First-principles data

Compound, Symmetry, Case, Method, Result, experiment
Y3Pt4Ge6, P21/m, (10-1) surface, DFT-r2SCAN, surface energy γ 1.18 J/m^2, -
Li2NiF4, Imma, -, r²SCAN+U, "thermal-conductivity-weighted median phonon mean free path Λ50 at 300 K (Boltzmann transport, r2SCAN with Hubbard U) 22.1 nm; four-phonon contribution to the total scattering rate of heat-carrying phonons at 300 K (BTE, r2SCAN+U) 8.7 %; Δκ_lat/κ_lat on full isotopic enrichment of every element (r2SCAN+U, 300 K) 0.8 %", -
monoclinic ordered Hf₀.₅Zr₀.₅S₃, #6, -, r²SCAN+D4, "aa component of the lattice thermal conductivity tensor at 300 K (BTE with r2SCAN force constants) 10.17 W/(m K); lattice thermal cond. κ_latt ∥ b (T = 300 K, r2SCAN, Boltzmann eq.) 21.92 W/(m K); lattice contribution to the c-axis thermal conductivity at 300 K from Boltzmann transport theory at the r2SCAN level 1.47 W/(m K); Γ_4ph/Γ_total of heat-carrying phonons at 300 K (r2SCAN, BTE) 9.6 %; phonon mean free path at which the normalized cumulative κL reaches 0.5 (BTE with r2SCAN, T = 300 K) 78.1 nm; isotropic average of the lattice thermal conductivity tensor at 300 K without isotopic disorder (phonon Boltzmann equation, r2SCAN meta-GGA) 11.26 W/(m K)", -
orthorhombic Sc₄Sb₃Te, #65, (201)-oriented surface, r²SCAN+rVV10, work function φ 3.87 eV, -
paraelectric LiNbO₃, #167, -, "B3LYP, of the electrons alone, at long wavelengths", birefringence 0.102; refr. index 2.294, "LiNbO3 (R3c): size of the birefringence = 0.09 (single crystal, at 589 nm), refractive index = 2.3 (single crystal, birefringent)"
cubic ordered Hf₀.₅Zr₀.₅Mo₂, #216, -, DFT-r2SCAN, mean atomic volume 18.1 A^3/atom, -
orthorhombic Sr₂PtZn₃, #69, (111)-oriented surface, DFT-r2SCAN, work function φ 3.05 eV, -
hexagonal Zn₄InGaO₇, #194, -, DFT-r2SCAN, lowest phonon frequency ω_min across Γ (acoustic modes excluded) and the cell-doubling q-points from r2SCAN 14 cm⁻¹, -